Crystal, Symmetry, Method, Result
CsVMo2O8, #164, r2SCAN+U, Weiss temperature -13 K
MgTiRhIn, #99, DFT-r2SCAN, interband contribution to ε_2 at 3 eV 25; interband contribution to ε_2 at 5 eV 7.4
SrCaMg2Ni, P4/mmm, DFT-r2SCAN, unscreened Drude plasma energy 3.81 eV; smallest principal Drude plasma energy ħω_p 3.57 eV; lowest bulk plasmon energy 10.33 eV; −ε_1/ε_2 at 633 nm 0.24; percentage of solar radiation absorbed by an opaque slab 43 %; luminous transmittance of a 10 nm thick film 36 %
CoF2·2H2O, #2, r2SCAN+U+rVV10, formation energy from the elements -1.51 eV atom⁻¹
La2NSe, R-3m, DFT-r2SCAN, first-neighbor distance r(La–N) 2.67 Å; first-neighbor distance r(La–Se) 3.06 Å
LiBa2Cu3Sb4, #115, DFT-r2SCAN, average Bader volume per Li atom 3.7 Å3; average Bader volume per Ba atom 26.6 Å3; average Bader volume per Cu atom 17.2 Å3; average Bader volume per Sb atom 33.3 Å3
BaCa2LaPd, #123, DFT-r2SCAN, number of 5p electrons per barium atom in filled states 6.0; centroid of the occupied Ba 5p PDOS (E_F = 0) -14.54 eV; number of 5d electrons per lanthanum atom in filled states 2.6; centroid of the occupied La 5d PDOS (E_F = 0) -1.22 eV; number of 4f electrons per lanthanum atom in filled states 0.1; centroid of the occupied La 4f PDOS (E_F = 0) -2.11 eV
RbNa3Be4Cl12, #155, r2SCAN+rVV10 shifted to the HSE06 gap, refractive index at 589 nm (E ⊥ c) 1.60; n_c(589 nm) 1.54